DFT results

DFT-r2SCAN gives AgBiO3 (space group Cmmm) a 2p orbital population per O atom (occupied states) of 4.9 and a centroid of the occupied O 2p PDOS (EF = 0) of -3.62 eV.

DFT-r2SCAN predicts that tetragonal Fe3PdPt12 (space group P4/mmm, No. 123) has a 3d orbital population per Fe atom (occupied states) of 6.4, a centroid of the occupied Fe 3d PDOS (EF = 0) of -4.17 eV, a 4d orbital population per Pd atom (occupied states) of 9.2, a centroid of the occupied Pd 4d PDOS (EF = 0) of -2.75 eV, a 5d orbital population per Pt atom (occupied states) of 9.0 and a centroid of the occupied Pt 5d PDOS (EF = 0) of -3.60 eV.

DFT-r2SCAN gives monoclinic CsNpO4 (space group P2_1/c, No. 14) a 5p orbital population per Cs atom (occupied states) of 5.9, an occupied Cs 5p band center relative to the valence band maximum of -6.38 eV, a 6d orbital population per Np atom (occupied states) of 1.7, an occupied Np 6d band center relative to the valence band maximum of -3.27 eV, a 5f orbital population per Np atom (occupied states) of 3.6 and an occupied Np 5f band center relative to the valence band maximum of -1.95 eV.

DFT-r2SCAN predicts that cubic Co2ZrIn (space group Fm-3m, No. 225) has a 3d orbital population per Co atom (occupied states) of 7.8, a centroid of the occupied Co 3d PDOS (EF = 0) of -2.21 eV, a 4d orbital population per Zr atom (occupied states) of 3.3, a centroid of the occupied Zr 4d PDOS (EF = 0) of -2.48 eV, a 5s orbital population per In atom (occupied states) of 1.2 and a centroid of the occupied In 5s PDOS (EF = 0) of -6.85 eV.

DFT-r2SCAN predicts that LaCeO2Te (space group I4mm) has a 4f orbital population per Ce atom (occupied states) of 1.2, an occupied Ce 4f band center relative to the valence band maximum of -0.48 eV, a 2p orbital population per O atom (occupied states) of 4.7, an occupied O 2p band center relative to the valence band maximum of -4.70 eV, a 5s orbital population per Te atom (occupied states) of 1.7 and an occupied Te 5s band center relative to the valence band maximum of -11.24 eV.

r2SCAN+rVV10 predicts that triclinic C7H9N2O4P (space group P-1, No. 2) has a 2p orbital population per C atom (occupied states) of 2.8, an occupied C 2p band center relative to the valence band maximum of -4.28 eV, a 1s orbital population per H atom (occupied states) of 0.5, an occupied H 1s band center relative to the valence band maximum of -6.07 eV, a 3p orbital population per P atom (occupied states) of 1.1 and an occupied P 3p band center relative to the valence band maximum of -5.12 eV.

DFT-r2SCAN gives monoclinic Ca4Ag5Au2 (space group P2/m, No. 10) a 4d orbital population per Ag atom (occupied states) of 9.9, a centroid of the occupied Ag 4d PDOS (EF = 0) of -5.00 eV, a 5d orbital population per Au atom (occupied states) of 9.8 and a centroid of the occupied Au 5d PDOS (EF = 0) of -4.95 eV.

r2SCAN+rVV10 gives tetragonal LiUO2(PO4)·4H2O (space group P4/n, No. 85) a 3p orbital population per P atom (occupied states) of 1.0, an occupied P 3p band center relative to the valence band maximum of -4.90 eV, a 2p orbital population per O atom (occupied states) of 4.9 and an occupied O 2p band center relative to the valence band maximum of -2.75 eV.

DFT-r2SCAN predicts that orthorhombic Ba2SrAl2Sn2 (space group Immm, No. 71) has a 5p orbital population per Sn atom (occupied states) of 3.7 and a centroid of the occupied Sn 5p PDOS (EF = 0) of -1.92 eV.

DFT-r2SCAN gives Hf3Rh2Pd (space group Cmmm) a 5d orbital population per Hf atom (occupied states) of 2.9, a centroid of the occupied Hf 5d PDOS (EF = 0) of -3.08 eV, a 4d orbital population per Rh atom (occupied states) of 8.3, a centroid of the occupied Rh 4d PDOS (EF = 0) of -3.38 eV, a 4d orbital population per Pd atom (occupied states) of 9.2 and a centroid of the occupied Pd 4d PDOS (EF = 0) of -4.13 eV.

DFT-r2SCAN gives β-manganese(II) selenide a 3d orbital population per Mn atom (occupied states) of 5.3, an occupied Mn 3d band center relative to the valence band maximum of -2.36 eV, a 4p orbital population per Se atom (occupied states) of 5.1 and an occupied Se 4p band center relative to the valence band maximum of -2.40 eV.

DFT-r2SCAN gives Hf2NiN (space group Cmcm) a 5d orbital population per Hf atom (occupied states) of 2.8, a centroid of the occupied Hf 5d PDOS (EF = 0) of -3.36 eV, a 3d orbital population per Ni atom (occupied states) of 8.8, a centroid of the occupied Ni 3d PDOS (EF = 0) of -2.71 eV, a 2p orbital population per N atom (occupied states) of 4.1 and a centroid of the occupied N 2p PDOS (EF = 0) of -5.56 eV.

DFT-r2SCAN predicts that orthorhombic SmNiGe (space group Pnma, No. 62) has a 4p orbital population per Ge atom (occupied states) of 3.1 and a centroid of the occupied Ge 4p PDOS (EF = 0) of -2.58 eV.

r2SCAN+rVV10 gives monoclinic RbTlSiSe3 (space group C2/m, No. 12) a 4p orbital population per Se atom (occupied states) of 4.6 and an occupied Se 4p band center relative to the valence band maximum of -1.91 eV.

DFT-r2SCAN predicts that rhombohedral sodium metagallate (space group R-3m, No. 166) has a 4s orbital population per Ga atom (occupied states) of 0.5, an occupied Ga 4s band center relative to the valence band maximum of -4.93 eV, a 4p orbital population per Ga atom (occupied states) of 0.8, an occupied Ga 4p band center relative to the valence band maximum of -2.90 eV, a 2p orbital population per O atom (occupied states) of 5.1 and an occupied O 2p band center relative to the valence band maximum of -1.72 eV.

DFT-r2SCAN predicts that tetragonal LaRh2In2 (space group P4/nmm, No. 129) has a 5s orbital population per In atom (occupied states) of 1.1, a centroid of the occupied In 5s PDOS (EF = 0) of -5.99 eV, a 5p orbital population per In atom (occupied states) of 1.9 and a centroid of the occupied In 5p PDOS (EF = 0) of -2.66 eV.

DFT-r2SCAN gives cubic ScAgAuAl (space group F-43m, No. 216) a 3p orbital population per Al atom (occupied states) of 2.8 and a centroid of the occupied Al 3p PDOS (EF = 0) of -3.19 eV.

DFT-r2SCAN gives Li6Ir2Ge (space group R-3m) a 5d orbital population per Ir atom (occupied states) of 8.4, a centroid of the occupied Ir 5d PDOS (EF = 0) of -2.17 eV, a 4s orbital population per Ge atom (occupied states) of 1.5, a centroid of the occupied Ge 4s PDOS (EF = 0) of -8.69 eV, a 4p orbital population per Ge atom (occupied states) of 3.5 and a centroid of the occupied Ge 4p PDOS (EF = 0) of -2.77 eV.

DFT-r2SCAN gives orthorhombic Ti4Rh3Pd (space group Pmma, No. 51) a 3d orbital population per Ti atom (occupied states) of 2.8, a centroid of the occupied Ti 3d PDOS (EF = 0) of -2.34 eV, a 4d orbital population per Rh atom (occupied states) of 8.3, a centroid of the occupied Rh 4d PDOS (EF = 0) of -3.27 eV, a 4d orbital population per Pd atom (occupied states) of 9.2 and a centroid of the occupied Pd 4d PDOS (EF = 0) of -4.22 eV.

DFT-r2SCAN predicts that trigonal RbK2GdV2O8 (space group P-3m1, No. 164) has a 4f orbital population per Gd atom (occupied states) of 7.1, an occupied Gd 4f band center relative to the valence band maximum of -1.82 eV, a 3d orbital population per V atom (occupied states) of 3.0, an occupied V 3d band center relative to the valence band maximum of -2.72 eV, a 2p orbital population per O atom (occupied states) of 4.9 and an occupied O 2p band center relative to the valence band maximum of -1.63 eV.

DFT-r2SCAN gives tetragonal Sr3LaPd4 (space group P4/mmm, No. 123) a 5d orbital population per La atom (occupied states) of 2.2, a centroid of the occupied La 5d PDOS (EF = 0) of -2.51 eV, a 4f orbital population per La atom (occupied states) of 0.2, a centroid of the occupied La 4f PDOS (EF = 0) of -2.57 eV, a 4d orbital population per Pd atom (occupied states) of 9.6 and a centroid of the occupied Pd 4d PDOS (EF = 0) of -2.72 eV.

DFT-r2SCAN gives monoclinic Y3Cu2In4 (space group C2/m, No. 12) a 4d orbital population per Y atom (occupied states) of 2.1, a centroid of the occupied Y 4d PDOS (EF = 0) of -2.15 eV, a 3d orbital population per Cu atom (occupied states) of 9.7, a centroid of the occupied Cu 3d PDOS (EF = 0) of -3.08 eV, a 5s orbital population per In atom (occupied states) of 1.1 and a centroid of the occupied In 5s PDOS (EF = 0) of -6.14 eV.

DFT-r2SCAN gives MgPd2Bi (space group P4/mmm) a 4d orbital population per Pd atom (occupied states) of 9.5, a centroid of the occupied Pd 4d PDOS (EF = 0) of -2.85 eV, a 6s orbital population per Bi atom (occupied states) of 1.9, a centroid of the occupied Bi 6s PDOS (EF = 0) of -10.81 eV, a 6p orbital population per Bi atom (occupied states) of 3.2 and a centroid of the occupied Bi 6p PDOS (EF = 0) of -3.72 eV.

DFT-r2SCAN gives SrCu2GeP (space group I4mm) a 3d orbital population per Cu atom (occupied states) of 9.7, a centroid of the occupied Cu 3d PDOS (EF = 0) of -3.40 eV, a 4s orbital population per Ge atom (occupied states) of 1.6, a centroid of the occupied Ge 4s PDOS (EF = 0) of -8.88 eV, a 4p orbital population per Ge atom (occupied states) of 3.5 and a centroid of the occupied Ge 4p PDOS (EF = 0) of -3.12 eV.